crystal & case & functional & remark & change in Gibbs free energy on reaction at 1 bar per gaseous species and 25 °C [eV] & change in Gibbs free energy on reaction at 1 bar per gaseous species and 400 °C [eV] & change in Gibbs free energy on reaction at 1 bar per gaseous species and 900 °C [eV] \\
\hline
HfO2 with an amorphous structure & reaction Hf-O + H2O → Hf-OH + H-O of one molecule with one Hf-O bond, one representative scissile bond (2.21 Å), attacked Hf centre bound to 6 O, leaving-group O bound to 4 Hf at 92°, 97° and 121° to the scissile bond & r2SCAN+rVV10 & this method missed its lab check on reaction energies; a learned potential made the glass; other bonds change too; the search is unsure in glasses with a metal & 1.60 & 2.29 & 3.18 \\